Simulation summary

α-alumina, zinc substitutional on aluminum (Zn(Al)), charge +1, spin 1, about C3 symmetry, nucleus: Al with 6 O at 1.84 to 1.96 Å, 1.9 Å from the atom with the most spin, mean of 3 alike by HSE06 (remark: the sign means little, as η is near 1) → ²⁷Al quadrupolar coupling constant -2.52 MHz, quadrupolar asymmetry parameter η_Q 0.94